{"compound": "BaIn2", "space_group": "Imma", "method": "PBEsol", "remark": "without LO-TO splitting", "highest zone-center phonon [cm⁻¹]": 141}